Formula & System & Method & Remark & log10 k$_{des}$ (k$_{des}$ in s⁻¹) for the gaseous product at 250 °C \\
\hline
methylated amorphous SiO2 (a model of SiOCH), with 2.8 Si-CH3 and 1.4 OH per nm² & reaction O-H* + Si2H6 → O-SiH2(SiH3)* + H2, 1.45 nm² cell, gas at 10 Pa & transition-state theory on optB88-vdW//r2SCAN+rVV10 & not checked against measurements; one patch of a glass that a learned potential made; the slab may have a lower form & 12.6 \\